Potassium incorporated on the gallium sublattice (K_Ga) in β-Ga2O3 (charge +1, spin 3/2, on the Ga site with 4 O at a mean 1.84 Å, about C1 symmetry, nucleus: O with 2 Ga at 1.98 to 1.99 Å and 1 K at 2.22 Å, with the most spin) was studied in PBEsol on HSE06 geometries (remark: a lower, rearranged state exists), where its ¹⁷O hyperfine coupling (A_xx + A_yy + A_zz)/3 equals -9.97 MHz, its ¹⁷O dipolar hyperfine coupling T (A∥ = a_iso + 2T) equals -34.5 MHz, its nuclear quadrupole coupling constant of ¹⁷O equals -9.12 MHz and its ∫(ρ↑ − ρ↓) dV over the atom's Voronoi cell equals 0.679 electrons.
The 12 non-hydroxyl O atoms (those within 4 Å of the defect) at interstitial H (charge -1; as a hydroxyl; nearest metals Ga at 2.4 Å, Zn at 2.6 Å, In at 2.8 Å, Ga at 3.0 Å and Ga at 3.1 Å) in In-Ga-Zn oxide (amorphous, 2:3:1 metal atomic ratio) was studied in DFT (r2SCAN) (remark: not checked against measurements; a learned potential made the glass; metals trap two of the electrons, and in HSE06 such forms are almost never as stable as charge +1; includes a lasting rearrangement of the glass; without the cell's charged background, about 0.2 eV higher per unit of positive charge), where its mean O 1s binding energy shift in the initial-state approximation, relative to the same atoms without the defect equals -0.11 eV.
One impact of a neutral 50 eV Ar atom on Si(111), with one CH3 on each top Si atom (incident along the normal, aimed at a point 0.1 Å from the highest Si atom, on a line that passes 0.96 Å from H 2.3 Å above the top and 0.99 Å from H 2.3 Å above the top, slab at 0 K, at the moment of the greatest force on the projectile) was studied in RPBE on r2SCAN geometries (remark: not checked against measurements; one trajectory, not a mean), where its E_pot relative to the resting slab plus the isolated projectile equals 13.00 eV.
the gas-phase dissociative ionization e⁻ + BMe3(NHMe2) → BMe2(NHMe2)⁺ + CH3 + 2 e⁻ was studied in B2GP-PLYP-D3(BJ)//ωB97X-D3(BJ) (remark: not checked against measurements), where its thermodynamic threshold energy at 0 K equals 8.18 eV.
An O atom (bonded to 3 Zn; 3.80 Å from the defect) at interstitial H (charge -1; as a hydroxyl; nearest metals Zn at 2.2 Å, Zn at 2.5 Å, Zn at 2.6 Å, In at 2.8 Å and In at 2.9 Å) in amorphous InZnO_x (In/Zn = 1/2) was studied in LAK on r2SCAN geometries (remark: such values missed their lab check; a learned potential made the glass; it may ionize in a larger cell; metals trap two of the electrons, and in HSE06 such forms are almost never as stable as charge +1), where its ¹⁷O QCC (C_Q) equals 3.62 MHz.
Within r2SCAN on r2SCAN+rVV10 geometries, a C atom (in C3H9Si; bonded to 3 H and Si; one of 3 alike) of the adsorbed product of the step SiMe3(NHSiMe3) → SiMe3* + NHSiMe3* on clean TiN(100) (coverage = 0.86/nm2) (remark: the program warned about the relaxation's electronic state; the product may have lower forms; the hole is probably overscreened in this small cell) is found to have a Bader charge of C with the core hole (hole charge included) of -1.46 e and a Bader electrons gained by the adsorbate upon core-hole creation (overestimates the charge transfer) of 0.51.
The hydrogen interstitial (H_i) in antimonselite (Sb2Se3) was studied in DD-RSH-CAM, where its distance between H and its nearest neighbor Se in the +1 charge state equals 1.49 Å and its distance between H and its nearest neighbor Sb in the -1 charge state equals 1.74 Å.
the formation of RuH(CH2CHCHCH2)(CH3O)(CO)2 from Ru(CH2CHCHCH2)(CO)2 and CH3OH by gas-phase oxidative addition was studied in ωB97M-V//ωB97X-D3(BJ), where its κ_Eckart (highest TS, 100 °C) equals 2.4, its κ_Eckart (highest TS, 200 °C) equals 1.7, its κ_Eckart (highest TS, 300 °C) equals 1.4 and its κ_Eckart (highest TS, 400 °C) equals 1.3.
one additional C atom incorporated in an amorphous MoN matrix (one cell, ground-state site, nearest neighbors Mo at 2.07, 2.10, 2.13, 2.17, 2.22 and 2.29 Å) was studied in DFT (r2SCAN) (remark: a learned potential made the glass), where its Bader charge on C equals -1.47 e, its approximate partial volume of C equals 3.4 Å^3 and its max. host atom displacement (N moves most) equals 0.29 Å.
Within DFT-PBEsol, SiO2 (P4_12_12, #92) (low cristobalite, (011)[100] shear, all other stress components relaxed) is found to have a shear component of the Cauchy stress at an imposed shear strain of 21% of 6.52 GPa, a shear component of the Cauchy stress at an imposed shear strain of 24.5% of 7.56 GPa, a shear component of the Cauchy stress at an imposed shear strain of 28% of 8.61 GPa, a shear component of the Cauchy stress at an imposed shear strain of 31.5% of 9.71 GPa, a shear component of the Cauchy stress at an imposed shear strain of 35% of 10.9 GPa and a shear component of the Cauchy stress at an imposed shear strain of 38.5% of 12.2 GPa.
Zinc incorporated on the magnesium sublattice (Zn_Mg) in MgO (total magnetic moment 1 μB for q = +1 and 0 μB for q = 0) was studied in hybrid DFT (HSE06) (remark: from an extrapolated curve; such barriers missed their lab check, and real ones can be far lower), where its ΔE_b for hole capture, q = 0 (classical, from potential energy curves along the configuration coordinate) equals 0.16 eV and its Marcus-theory energy barrier to hole capture, initial charge 0 equals 0.17 eV.
Within hybrid DFT (HSE06), platinum incorporated on the germanium sublattice (Pt_Ge) in rutile GeO2 (charge-state-specific ground-state geometry) (remark: not checked against measurements) is found to have a formation energy change ΔE_form of the defect in charge state 0 for a -1.5% hydrostatic change in cell volume of 109 meV, a formation energy change ΔE_form of the defect in charge state 0 for a +1.5% hydrostatic change in cell volume of -101 meV, a change in defect formation energy at -2% biaxial strain in the (001) plane for charge state 0 of 116 meV, a change in defect formation energy at +2% biaxial strain in the (001) plane for charge state 0 of -44 meV, a strain-induced shift in formation energy for charge state q = 0, uniaxial stress along [100], ε = -1% of 9 meV and a strain-induced shift in formation energy for charge state q = 0, uniaxial stress along [100], ε = +1% of -13 meV.
A Zn atom (neighbours O at 1.91, 1.96 and 2.07 Å; H at 1.60 Å; nearest metal Zn at 2.82 Å; 1.6 Å from the defect) at an O vacancy with one H 2.3 Å away (charge -1; as H on metal; the missing O was bonded to 1 In and 3 Zn; the metals nearest to the vacant site are In at 1.5 Å, Zn at 1.7 Å, Zn at 1.9 Å, Zn at 2.4 Å and Zn at 3.4 Å) in amorphous InZnO_x (In/Zn = 1/1) was studied in LAK ΔSCF on r2SCAN geometries (remark: not checked against measurements; a learned potential made the glass; it may ionize in a larger cell; metals trap two of the electrons, and in HSE06 such forms are almost never as stable as charge +1; without the cell's charged background, about 0.2 eV higher per unit of positive charge), where its core-electron binding energy shift ΔCEBE of Zn 2p from the Zn mean in the defect-free film equals -0.17 eV.
Within RPBE//rev-vdW-DF2, the reaction CH4* → CH3* + H* on Ir(100) (remark: the reactant is unbound in this method, so this means little) is found to have an activation barrier relative to the adsorbed reactant of 0.64 eV.
the transition state for S penetration into the Cu(100) surface (1.7 S nm⁻², linking the most stable surface site with the most stable site at a depth of 2.15–4.3 Å) was studied in rev-vdW-DF2 (remark: the saddle leads to a state with a displaced host atom), where its signed vertical distance of S above the clean slab's top atoms equals -3.41 Å, its shortest S–Cu distance equals 2.12 Å and its Bader charge on S equals -0.65 e.
Si3H8 adsorbed on Ni/Si-terminated NiSi(111) precovered with 1.7 CH2CHCH2 per nm² (1.16 nm² cell) was studied in RPBE//rev-vdW-DF2 (remark: the same calculation in rev-vdW-DF2 missed its lab check on clean surfaces; an adsorbed state may be short-lived), where its shift in adsorption energy vs. the clean surface (positive if weaker) equals 0.05 eV.
Within RPBE on r2SCAN geometries, indium incorporated on the nickel sublattice (In_Ni) in Al3Ni2 (P-3m1, #164) (remark: not checked against measurements) is found to have a defect formation energy of dissolved In, chemical potentials fixed by bulk In and bulk Ni of 2.89 eV.
Within optB86b-vdW on r2SCAN geometries, interstitial iridium diffusion in NbC (Fm-3m, #225) (remark: not checked against measurements) is found to have an E_m (3D) of 2.00 eV, a highest saddle-point energy along the Ir diffusion path relative to bulk Ir of 9.87 eV, an energy of the true interstitial relative to the lowest-energy configuration, in which it occupies a host site of 0.51 eV and a migration barrier for purely interstitial diffusion, without occupying a host lattice site of 1.49 eV.
the gas-phase reaction MoH2Cp2 + cyclo[NHSiH2NHSiH2] → MoH(NHSiH2NHSiH3)Cp2 (second reactant: a molecular model of a silazane ring of two Si; surface modeled: silicon nitride) was studied in r2SCAN-D4//ωB97X-D3(BJ) (remark: not checked against measurements; a structure keeps a stray imaginary mode), where its heat of reaction ΔH at 298 K equals -3.9 kJ/mol.
The silicon-tantalum pair (Si_Zr–Ta_Zr) in monoclinic ZrO2 (P2_1/c, #14) (charge-state-specific ground-state geometry) was studied in hybrid DFT (HSE06) (remark: its two charges lie on unlike sites or axes; not checked against measurements), where its ε(−1/+1) − E_v equals 4.76 eV, its ∂(ε(+1/-1) − E_VBM)/∂P equals 26 meV/GPa and its pressure coefficient of the energy separation from the (+1/-1) level up to the CBM equals -30 meV/GPa.
Within HSE06 on r2SCAN+rVV10 geometries, Li-doped polar orthorhombic HfO2 (Pca2₁) with Li on 6.25% of cation sites and charge-compensating vacancies on 4.69% of O sites (0 GPa, one Hf30Li2O61 quasirandom supercell, spatially uniform +P to −P switching, tetragonal pathway) (remark: the tetragonal structure is distorted) is found to have a theoretical band-gap energy (at the transition state) of 5.80 eV.
a (001)-oriented ferroelectric PbZr0.5Ti0.5O3 film (P4mm) sandwiched between short-circuited iridium-terminated IrAl(001) electrodes (17 cation planes thick, ending in PbO, ordered alloy, CsCl-type IrAl strained to fit the film, abrupt single-domain model, at the interface that the polarization points toward) was studied in r2SCAN+rVV10 (remark: not checked against measurements; the electrode is strained by up to 5.7%), where its d_int (last cation plane of the film to first plane of the electrode) equals 2.62 Å, its rumpling of the electrode's first atomic plane equals 0.02 Å, its Bader charge summed over the near half of the electrode, per interface area equals -1.65 e/nm², its avg. Bader charge, outermost film O equals -1.20 e and its largest outward offset of the film's O from its terminal cation layer equals -0.21 Å.
Within DD-r2SCAN + one-dimensional multiphonon theory with HSE06 coupling, strontium incorporated on the hafnium sublattice (Sr_Hf) in HfO2 (Pca2_1, #29) (total magnetic moment 2 μB for q = +2 and 1 μB for q = +1, metastable configuration at q = +1) (remark: the same atoms are lower as another defect; from an extrapolated curve; such values missed their lab check badly, and real capture can be far faster) is found to have a hole-capture cross section of the +1 charge state at 300 K, direct multiphonon process of 1.3e-16 cm².
Within DFT (r2SCAN), the oxygen-vacancy pair (O_i–V_Ca) in CaAl4 (I4/mmm, #139) (remark: not checked against measurements) is found to have a relative formation energy of O (most stable site = 0) under extreme Al-rich conditions, at which a native defect forms at no energy cost of 0.09 eV, a relative formation energy of O (most stable site = 0) under extreme Ca-rich conditions, at which a native defect forms at no energy cost of 3.29 eV and a ΔE_f relative to the most stable O site (midpoint chemical potentials) of 1.53 eV.
Within r2SCAN ΔSCF on r2SCAN+rVV10 geometries, a C atom (bonded to H, 2 C and Ru; one of 5 alike) of intact adsorbed (benzene)(1,3-cyclohexadiene)ruthenium on uncovered (0001) face of ruthenium (coverage = 0.99/nm2) (remark: not checked against measurements; partly dissociated, with a bond stretched by over 18%) is found to have a core-level C 1s binding-energy shift (relative to C bonded to H, 2 C and Ru in gaseous Ru(C6H6)(chd), a weighted mean over 10 such atoms, after adding the adsorbate-free surface's work function) of -0.83 eV, an initial-state part of the C 1s shift (relative to C bonded to H, 2 C and Ru in gaseous Ru(C6H6)(chd), a weighted mean over 10 such atoms, after adding the adsorbate-free surface's work function) of 1.57 eV and a final-state (screening) part of the C 1s shift (relative to C bonded to H, 2 C and Ru in gaseous Ru(C6H6)(chd), a weighted mean over 10 such atoms, after adding the adsorbate-free surface's work function) of -2.40 eV.
Within ωB97M-V/SMD//B3LYP-D4, the aqueous cleavage of the Si-N bond of SiCl(OH)2-NHSiH3 (a cluster model of nitride with leftover Cl) by H2PO4⁻ (3 additional explicit water molecules, 1 M etchant, associative mechanism) (remark: this method missed its lab check; ωB97M-V's Si-N barriers are far below those from measured etch rates) is found to have a maximum Gibbs energy rise from the reactants or any minimum to a later transition state at 25 °C of 29.6 kJ/mol, a log10 of the Eyring rate constant per bond (s⁻¹) at 25 °C and 1 M etchant of 7.6 and a log_10 of the per-bond second-order Eyring rate constant (M⁻¹ s⁻¹) at 25 °C in the dilute limit of 7.7.
Scandium incorporated on the aluminum sublattice (Sc_Al) in Al7InN8 (Cm, #8) (alloy with ordered site occupancy, 2a crystallographic site with 4 adjacent nitrogen atoms, 1.91 Å away on average) was studied in r2SCAN with HSE06 band edges (remark: a charge may not be stable), where its highest stable defect charge state equals 1 e and its lowest charge state that is stable equals 0.00 e.
Within RPBE, As lattice diffusion in face-centred cubic Rh (remark: the same calculation in r2SCAN missed its lab check) is found to have an E_m of the substitutional As–Rh vacancy pair of 1.21 eV.
Within LAK on r2SCAN geometries, a Zn atom (bonded to 3 O; 3.68 Å from the defect) at an O vacancy holding one H (charge -1; as H on metal; the missing O was bonded to 3 In and 1 Zn; nearest metals In at 2.0 Å, In at 2.1 Å, Zn at 2.4 Å, Zn at 3.2 Å and Zn at 3.2 Å) in amorphous In-Ga-Zn oxide (In:Ga:Zn = 2:1:3) (remark: such values missed their lab check; a learned potential made the glass; it may ionize in a larger cell; metals trap two of the electrons, and in HSE06 such forms are almost never as stable as charge +1; includes a lasting rearrangement of the glass) is found to have an electric quadrupole interaction constant C_Q(⁶⁷Zn) of -17.7 MHz.
Mg on Zn's site next to W on In's site in InGaZnO4 (P2/m) (Ga and Zn ordered in rows, charge +1, spin 1, on the In site with 6 O at a mean 2.19 Å, about C1 symmetry) was studied in DD-PBE0 on HSE06 geometries (remark: sensitive to the k-mesh), where its total spin-up minus spin-down population of the Ga atoms equals 0.01 electrons, its total spin-up minus spin-down population of the In atoms equals 0.07 electrons, its total spin-up minus spin-down population of the Mg atoms equals 0.00 electrons, its total spin-up minus spin-down population of the O atoms equals 0.38 electrons, its total spin-up minus spin-down population of the W atoms equals 1.53 electrons and its total spin-up minus spin-down population of the Zn atoms equals 0.01 electrons.
Within RPBE//rev-vdW-DF2, the reaction Si2H6* → 2 SiH3* on Si-terminated MnP-type RhSi(011) (axes b < a < c) precovered with 12.6 Si per nm² (surface cell area 1.58 nm²) (remark: the search may have missed a lower arrangement of the layer; the clean surface was searched harder than the layer; it binds differently on the clean surface; the clean surface's value is doubtful) is found to have a transition-state energy relative to that on the clean surface, both referenced to the gas phase of 0.52 eV.
The chlorine-nitrogen pair (Cl_C–N_C) in 4H-SiC (4H polytype, charge -1, spin 1/2, on the hexagonal site of C and the hexagonal site of C, about C1 symmetry, nucleus: C with 4 Si at 1.88 to 1.89 Å, 4.42 Å from the atom with the most spin) was studied in hybrid DFT (HSE06), where its isotropic ¹³C hyperfine coupling constant equals 23.6 MHz, its ¹³C anisotropic hyperfine parameter b (A∥ = a + 2b) equals 1.45 MHz, its ∫(ρ↑ − ρ↓) dV over the atom's Voronoi cell equals 0.016 electrons, its atomic s spin population ρ_s (PAW sphere) equals 0.003 electrons and its integrated p spin density inside the atomic PAW sphere equals 0.008 electrons.